Calculated properties

According to r²SCAN, NaLaTi2O6 (space group C2/m) has a net spin moment of 0.00 Bohr magnetons per atom. According to r²SCAN+rVV10, GaOF (space group P-3, trigonal) has an E_form of -2.43 eV/atom. According to HSE, ULu2O6 (space group P-3m1, trigonal) has a calculated smallest valence-to-conduction band separation at the same k-point of 3.34 eV. At the HSE level, CrMn7Co8S16 (space group P-4, tetragonal) shows a calculated electronic band gap of 1.71 eV. At the r²SCAN level, Sc4Rh3Sn (space group P4/mmm) shows an E_form of -0.89 eV/atom. According to r²SCAN, LuCo2Si2 (space group I4/mmm) has a volume of 13.9 A^3/atom. According to r²SCAN, TaHf3C4 (space group C2/m, monoclinic) has an E_form of -1.02 eV/atom. According to r²SCAN, Hg9Au2PtPd6 (space group Cmmm, orthorhombic) has an E_form of -0.12 eV/atom. According to r²SCAN, CaNaP (space group P-62m, hexagonal) has a bulk modulus B of 46 GPa. According to HSE, FeMg2O3 (space group P-3m1, trigonal) has a volume of 9.6 A^3/atom. According to r²SCAN, the (110) face of Al2NiCo (space group Fm-3m, cubic) has a specific surface energy of 2.06 J m⁻². According to r²SCAN+D4, CdBi2O4 (space group C2/m, monoclinic) has a density ρ of 8.57 g/cm^3 and an energy above the convex hull of competing phases of 17 meV/atom. At the r²SCAN level, AuFe8B8 (space group Pmmn, orthorhombic) shows a volume of 8.6 A^3/atom. At the r²SCAN level, Ru3IrTe8 (space group Pnma) shows a net spin moment of 0.00 Bohr magnetons per atom. According to r²SCAN+rVV10, MoVLiO6 (space group P2_1/m, monoclinic) has a volume of 11.5 A^3/atom. At the HSE level, NiZnP2S6 (space group P2/m, monoclinic) shows a calculated electronic band gap of 2.86 eV. According to r²SCAN, Mg2Ca2As2Se (space group R-3m, rhombohedral) has a volume of 24.2 A^3/atom. According to HSEsol, FeGe16Si6O48P (space group C2, monoclinic) (remark: the magnetic order is undecided) has a net spin moment of 0.07 Bohr magnetons per atom. According to HSE, TaHfLa2O7F (space group P-1, triclinic) has an E_form of -3.56 eV/atom. At the the RPA on parting layers (on PBEsol's orbitals, with r²SCAN+rVV10's spacing and relaxation) level, BiInO4H2 (space group Cm, monoclinic) shows an exfoliation energy per unit area at the RPA level of 47.6 meV Å⁻². According to the study of doping limits (r²SCAN, against HSE06's band edges), Sr3Zn2Sc2As2O5 (space group I4/mmm) has a p-type dopability limit above the valence band edge of -0.40 eV and an n-type doping limit below the conduction band minimum of 0.43 eV. According to r²SCAN, LaIrO5 (space group P-1) has an E_form of -1.65 eV/atom. At the r²SCAN+rVV10 level, In3GaN4 (space group Cm) shows a bulk modulus B of 153 GPa. At the r²SCAN level, Sc2Si2O7 (space group P4_12_12, tetragonal) shows a net spin moment of 0.00 Bohr magnetons per atom. At the r²SCANh level, SnZn7Cu16Si8Te16S16 (space group P2, monoclinic) shows a volume of 22.2 A^3/atom. According to G0W0@r²SCAN, PtKAsS2 (space group P2_1, monoclinic) (against: InP) has a one-shot GW band gap of 2.76 eV. At the r²SCAN level, Mo2K6O9 (space group P-3m1, trigonal) shows a net spin moment of 0.00 Bohr magnetons per atom. At the r²SCAN+rVV10 level, In5Zn2Ag4Tl4Li5S20 (space group I-4, tetragonal) shows a volume of 23.2 A^3/atom. According to r²SCAN, Ir13Co5Mn2 (space group P4/mmm, tetragonal) has a net spin moment of 0.00 Bohr magnetons per atom. At the r²SCAN level, InSc3Pt4O14 (space group R-3m, rhombohedral) shows a volume of 11.0 A^3/atom. According to r²SCAN, NaLa4AgO8 (space group Cmmm) (no spin) has a density ρ of 6.41 g/cm^3 and a cohesive energy Ec of 5.92 eV/atom. According to r²SCAN, the neutral oxygen vacancy in Mo8Ni7LiO32 (space group C2, monoclinic) has a total magnetic moment change ΔM upon vacancy formation of 1.51 μB.